formula & case & functional & energy of mixing from Sn4S5Se3 and Ge4S5Se3 as such sheets [meV/atom] \\
\hline
SnGe3S5Se3 & nanosheet & PBEsol & 14.87 \\